Crystal  Symmetry  System  Functional  Calculated bandgap [eV]
HfTi3O8  I-42m  -  PBE+U  2.89
ordered Ga₀.₅Al₀.₅N(010) surface  Pmc2₁, #26  t_film = 16.3 Å  PBE+D3(BJ)  2.40
Pd₂InSb(100) surface  Pmn2₁, #31  t_film = 5.9 Å  r²SCAN  0.00
In4TeSe2S  Pm  sheet, 2 layers  PBEsol+D3(BJ)  1.09
ordered AlP₀.₅As₀.₅(112̄0) surface  R3m, #160  t_film = 7.9 Å  PBE+D3  1.28
ordered Ba₀.₅Sr₀.₂₅Ca₀.₂₅SnO₃  I4/mmm, #139  -  SCAN  2.21
Co3Cu3Al2  R-3m  (10-10) surface, 4.7 Å film  PBE  0.00
BaPtZnGa(112̄0) surface  R3m, #160  t_film = 6.6 Å  PBEsol  0.00